Computed values

## Hf2TiVO8 (hafnium titanium vanadium oxide) (space group Pmm2, #25)
GGA-PBEsol results
energy of formation: -3.18 eV/atom

## Al3NiCoIrZr3 (space group P-62c, #190)
DFT-LDA results
remark: doubtful: it includes the strain energy of another functional's geometry
energy of formation: -0.74 eV/atom

## In4ZrTe4 (space group P-1)
PET-OMAD-S+D3(BJ) (machine-learned potential) results
energy of formation: -0.35 eV/atom

## Mg7Tl (space group P-6m2)
DFT-LDA results
energy of formation: -0.04 eV/atom

## PdPt2NiGe2 (palladium platinum nickel germanide) (space group P3m1, #156)
OFR2 results
remark: doubtful: it includes the strain energy of another functional's geometry
energy of formation: -0.36 eV/atom

## Ti2P (titanium phosphide) (space group Pnma, #62)
DFT-LDA results
remark: doubtful: it includes the strain energy of another functional's geometry
energy of formation: -1.19 eV/atom

## Be3SeTe2 (space group Cc, #9)
PET-MAD-S 1.6 (machine-learned potential) results
energy of formation: -0.60 eV/atom

## NaBaTeF (space group P4/nmm)
rSCAN results
remark: doubtful: it includes the strain energy of another functional's geometry
energy of formation: -2.48 eV/atom

## TiMo4Cu (space group F-43m)
r²SCAN results
energy of formation: 0.41 eV/atom

## ZnS (zinc sulfide) (space group P3m1, #156)
r²SCAN results
energy of formation: -1.00 eV/atom
experiment: ZnS (zinc blende, F-43m): formation enthalpy = -49.2 kcal/mol, or -1.07 eV/atom (298 K)

## Sn4CdSe2Te3 (space group R3m)
WC results
remark: doubtful: it includes the strain energy of another functional's geometry
energy of formation: -0.37 eV/atom

## BaIrSn (space group P4/nmm)
HSE results
energy of formation: -0.54 eV/atom

## Pd3B2 (palladium boride) (space group Imma, #74)
r²SCAN results
remark: doubtful: it includes the strain energy of another functional's geometry
energy of formation: 0.02 eV/atom

## ReHfSe3Te (space group Pm, #6)
r2SCAN+rVV10 results
energy of formation: -0.65 eV/atom

## CsCdH3 (cesium cadmium hydride) (space group Pm-3m, #221)
GGA-PBEsol results
energy of formation: -0.06 eV/atom

## Ni2Ag3 (space group I4/mmm)
SevenNet-l3i5 (machine-learned potential) results
energy of formation: 0.11 eV/atom

## CrNi6Sn (space group P4/mmm)
DFT-LDA results
remark: doubtful: it includes the strain energy of another functional's geometry
energy of formation: -0.10 eV/atom

## Sr2Ge3O8 (space group C2/m)
r²SCAN results
energy of formation: -2.35 eV/atom

## MgNb2Pt4Zn (space group R-3m)
r²SCAN results
energy of formation: -0.58 eV/atom

## CoNi3SiGe (space group P-6m2)
PET-OMat-S (machine-learned potential) results
energy of formation: -0.34 eV/atom

## CuHgAlTe3 (copper mercury aluminum telluride) (space group Cm, #8)
MACE-MPA-0 (machine-learned potential) results
energy of formation: -0.30 eV/atom

## TaNiGe (space group Pnma)
HSE results
remark: doubtful: it includes the strain energy of another functional's geometry
energy of formation: -0.51 eV/atom

## PbSrGe2O6 (space group Fm-3m, #225)
SevenNet-0 (machine-learned potential) results
energy of formation: -1.79 eV/atom

## ordered ZnS0.25Te0.75 (space group P3m1, #156)
PET-OMat-S (machine-learned potential) results
energy of formation: -0.51 eV/atom

## C4N5Te3 (space group P-1, #2)
rVV10 results
energy of formation: 0.51 eV/atom

## Mg4PdCu3 intermetallic (space group P4/mmm, #123)
SevenNet-0 (machine-learned potential) results
energy of formation: -0.26 eV/atom

## FeTl2FCl3 (space group Immm, #71)
HSE results
remark: not the ground state
energy of formation: -1.46 eV/atom

## LuScH4F2 (space group I4/mmm)
HSE results
energy of formation: -1.61 eV/atom

## Mn5CoIn6 intermetallic (space group Immm, #71)
SevenNet-0 (machine-learned potential) results
energy of formation: 0.13 eV/atom

## Mn3Fe2Ni2 intermetallic (space group Imm2, #44)
HSE results
remark: doubtful: it includes the strain energy of another functional's geometry
energy of formation: 0.42 eV/atom

## ZrWCrC (zirconium tungsten chromium carbide) (space group P-6m2, #187)
RPA@PBEsol results
remark: doubtful: it includes the strain energy of another functional's geometry
energy of formation: 0.05 eV/atom

## SrCaP4 (space group C2)
PET-MAD-S 1.6 (machine-learned potential) results
energy of formation: -0.78 eV/atom